Simulation summary

Y3Pd2Zn (P-3m1) by DFT (PBEsol) => K_0 88 GPa
tetragonal PdAgSn4 (P4/mmm), germanium-on-tin substitution (Ge_Sn), 1 in 16 by r2SCAN meta-GGA => lattice parameter along the a axis 4.631 Å, lattice parameter c 6.655 Å, mean dopant-site bond length (CN = 10) 3.077 Å, change in cell volume per atom -1.208 %
tetragonal DyBiV2O8 (I-4m2) by PBEsol+U => largest local magnetic moment (spin contribution) 4.936 μ_B
tetragonal LaPd4Sn2 (I4/mcm), (101) slab, 5.8 Å film by DFT (PBEsol) => surface energy γ 1.20 J m⁻²
Hf2ZrTiSe8 (C2/m), sheet, 3 layers by HSE06+D3 => calculated E_g 0.77 eV
orthorhombic Ti5Pd (Cmmm), (100) slab, 8.7 Å film by SG4 => near-Fermi-level density of states (DOS, window half-width ≈ 0.2 eV) 1.581 states/eV per atom
WMo6 (I4/mmm), Nb substituting for Mo (site 3 of 3), 16.7% Nb by r2SCAN meta-GGA => lattice parameter along the a axis 3.170 Å, lattice parameter c 22.27 Å, mean dopant-site bond length (CN = 8) 2.787 Å, change in cell volume per atom 2.024 %
KFeMo2O8 (P-3m1), (10-10) surface, 9.8 Å film by HSE12 => magnetic moment 0.42 μB per atom
BaSrLa2Co4O10 (I4/mmm) by HSE06 hybrid DFT (remark: doubtful: the run may have ended in a false, metastable or unconverged electronic or spin state) => near-Fermi-level density of states (DOS, window half-width ≈ 0.4 eV) 0.100 states/eV per atom, near-E_F spin polarization 68.58 %, largest local magnetic moment (spin contribution) 2.328 μ_B
hexagonal BaAu3Ga2 (P6/mmm), platinum-on-gold substitution (Pt_Au), 1 in 18 by HSE06 hybrid DFT => energy of substitution -0.84 eV
tetragonal CaAg4P2 (P42/mnm) by PET-OMat-S (machine-learned potential) => ΔE_f -0.30 eV atom⁻¹
modified-fluorite ruthenium dioxide, bismuth-on-ruthenium substitution (Bi_Ru), 25% Bi by HISS => near-Fermi-level density of states (DOS, window half-width ≈ 0.4 eV) 0.163 states/eV per atom
hexagonal Hg3AsS4Br (P63mc), thallium-on-mercury substitution (Tl_Hg), 1 in 12 by PBEsol+D3(BJ) (remark: doubtful) => total magnetic moment per cell 0.334 μ_B, largest local magnetic moment (spin contribution) 0.061 μ_B
trigonal CaYNi2As2 (P-3m1) by r2SCAN meta-GGA => near-Fermi-level density of states (DOS, window half-width ≈ 0.4 eV) 0.491 states/eV per atom
hexagonal Mg14CuAl (P-6m2), neutral magnesium vacancy defect (Vac_Mg) (next to 2 Al and 10 Mg), 48-atom cell, from the pure elements by DFT (PBEsol) (remark: doubtful) => formation enthalpy 0.91 eV
Hf3VC4 (Pm-3m), neutral Hf vacancy, 32-atom cell by r²SCAN+SOC => near-Fermi-level density of states (DOS, window half-width ≈ 0.4 eV) 0.203 states/eV per atom